vacant O site with NH introduced, located close to where amorphous SiO₂ meets amorphous InGaZnO₄ in model 2, 1.3 Å into the a-InGaZnO₄ from interface 2 by HISS (remark: one site in one model; shallow levels aren't counted; the passivant doesn't stay bonded at the defect; includes a wider rearrangement of the stack; its depth differs with its charge) => q(E_F = E_VBM), a-InGaZnO₄ 4 e, stable charge state with the Fermi level at the conduction band minimum of a-InGaZnO₄ 0.00 e